{"compound": "Al₅ScN₆", "space_group": "P3m1, trigonal", "system": "+1.5% equibiaxial strain in (0001)", "method": "GGA-PBEsol", "calculated minimum vertical band gap [eV]": 3.056}
{"compound": "Hf3SiO8", "space_group": "P-43m", "method": "PET-OMAD-S (machine-learned potential)", "remark": "without LO-TO splitting", "maximum zone-center phonon frequency (no LO-TO splitting) [cm^-1]": 813}
{"compound": "ZnTiSc₂", "space_group": "P4/mmm, tetragonal", "method": "MS1", "density of states N(E) averaged over approximately EF ± 0.2 eV [states/eV per atom]": 0.890, "average Fermi velocity [10⁵ m/s]": 2.320}
{"compound": "WPb₂CaO₆", "space_group": "C2/m, monoclinic", "method": "GGA-PBEsol", "atomic volume [A^3/atom]": 14}
{"compound": "ZrMgSe₂", "space_group": "P6₃/mmc, hexagonal", "method": "N12-SX", "calculated minimum vertical band gap [eV]": 1.297}
{"compound": "Cu₂BaGeS₄", "space_group": "P3₁21, trigonal", "system": "+1.6% (0001) biaxial strain, out-of-plane dimension fixed", "method": "MACE-MPA-0 (machine-learned potential)", "elastic strain energy [meV per atom]": 4.174, "half-trace of the in-plane stress tensor (compression negative) [GPa]": 1.802}
{"compound": "Ag₂NaTlSe₂", "space_group": "P3̄m1, trigonal", "method": "HSE", "heat of formation [eV per atom]": -0.5}
{"compound": "Sn₂HgMgAs₃P", "space_group": "P1, triclinic", "system": "+2.25% equibiaxial strain in (001)", "method": "r²SCAN", "longest Mg–X distance (X = first-shell neighbor) [Å]": 2.650, "out-of-plane strain ε⊥ for the (001) orientation [%]": -2.679}